Task: estimate the r2SCAN result for La2ScIr4Ga3 (P-4m2).
Answer: calculated bandgap 0.0 eV

Task: estimate the r2SCAN+rVV10 shifted to the HSE06 gap result for PbRbSb (P6_3mc).
Answer: static refractive index n(0) 3.44, electronic part of the relative permittivity (εel) 11.8, real refractive index (589 nm) 3.84, long-wavelength birefringence 0.576, birefringence at 589 nm 1.513 and absorption threshold for vertical transitions at α = 1 μm⁻¹ 0.82 eV

Task: estimate the r2SCAN+rVV10 result for TbSmNa2Se4 (P2/m).
Answer: me* (4° from c*) 0.67 m_0 and conduction-band effective mass normal to that direction 0.46 m_0

Task: estimate the r2SCAN+U result for V2UNa2O6 (C2/m).
Answer: effective DOS Nv (T = 300 K) 2.3e+20 per cm³, splitting between the top valence band and the next same-spin band 0.44 eV and energy separation between the spin-up and spin-down valence-band maxima 2.69 eV

Q: What does r2SCAN+rVV10 give for RbGeBr2Cl (P4/mmm)?
A: The energy separation between the two highest valence bands is 2.55 eV.

Task: estimate the r2SCAN result for ordered CuAlSe0.5S1.5 (C2).
Answer: bulk modulus 84 GPa

Task: estimate the r2SCAN result for ZnIr3Ca3 (Cmcm).
Answer: interband part of Im ε(ω) at a photon energy of 3 eV 11 and interband part of Im ε(ω) at a photon energy of 5 eV 5.7

Q: What does r2SCAN give for Sn3AgNi4La2 (P-4m2)?
A: The La-site Vzz is -3.26 ×10²¹ V/m², the ηQ(La) is 0.43, the modulus of the lanthanum nuclear quadrupole coupling e²Qq/h is 16.2 MHz, the highest La NQR frequency is 3.41 MHz, the Ag-site Vzz is 7.31 ×10²¹ V/m² and the ηQ(Ag) is 0.00.

Q: What does r2SCAN+U give for CuSbTeO6 (P-31c)?
A: The dip position in the reflection spectrum is 490 nm and the reflectance R(λ_dip) is 9 %.

Q: What does r2SCAN give for Ti3La6S14 (P3)?
A: The bandgap pressure coefficient αP is -3.1 meV/GPa, the calculated slope of Eg versus the natural logarithm of volume is 0.19 eV, the calculated dE_g^dir/d ln V is 0.19 eV, the logarithmic derivative of the magnetic moment with respect to volume is 0.20 and the bulk modulus is 62.5 GPa.

Q: What does r2SCAN+rVV10 give for Th2KSe6 (Immm)?
A: The dip position in the reflection spectrum is 440 nm and the reflectance R(λ_dip) is 23 %.

Q: What does r2SCAN give for CaCu5Al7 (Imm2)?
A: The mean Bader basin volume V_Bader of Ca is 12.9 Å^3, the mean Bader basin volume V_Bader of Cu is 17.9 Å^3 and the mean Bader basin volume V_Bader of Al is 12.7 Å^3.

Task: estimate the r2SCAN+rVV10 result for ordered RbGa0.5Al0.5Te2 (Fddd).
Answer: energy above the convex hull 47 meV/atom, E_coh per atom 3.17 eV per atom, ρ_calc 4.24 g/cm³ and ΔEf with SOC -0.854 eV per atom

Task: estimate the r2SCAN+rVV10 result for Tl2MnCr2Te6 (C2/m).
Answer: Cr-site Vzz 0.73 ×10²¹ V/m², ηQ(Cr) 0.02, modulus of the chromium nuclear quadrupole coupling e²Qq/h 2.65 MHz and highest Cr NQR frequency 1.33 MHz

Q: What does r2SCAN+rVV10 give for CsLiTlI3 (Cmcm)?
A: The modulus of the lithium nuclear quadrupole coupling e²Qq/h is 0.060 MHz, the highest Li NQR frequency is 0.030 MHz, the Tl-site Vzz is -3.61 ×10²¹ V/m² and the ηQ(Tl) is 0.28.

Q: What does r2SCAN give for Hf4ScN5 (I4/m)?
A: The Sc 3d PDOS per atom integrated over occupied states is 1.6, the barycentre of the filled part of the Sc 3d band referenced to the Fermi energy is -4.33 eV, the Hf 5d PDOS per atom integrated over occupied states is 2.4, the barycentre of the filled part of the Hf 5d band referenced to the Fermi energy is -4.78 eV, the N 2p PDOS per atom integrated over occupied states is 4.2 and the barycentre of the filled part of the N 2p band referenced to the Fermi energy is -5.65 eV.